Computed values

compound, system, functional, remark, tensile (+) or compressive (−) surface stress along the cell's 9.07 Å axis [N/m], surface stress σs perpendicular to the 9.07 Å cell vector (negative if compressive) [N/m], absolute value of the shear surface stress τxy with x parallel to the 9.07 Å lattice vector [N/m]
"unsupported orthorhombic TiO2(001) film (α-PbO2 type, Pbcn, 6 cation layers)", "5 H2O adsorbed per side per 50 Å², (2×1) surface unit cell, indices of the 4.5 × 5.5 × 4.9 Å bulk cell", r2SCAN+rVV10, not checked against measurements, -0.88, -0.79, 0.01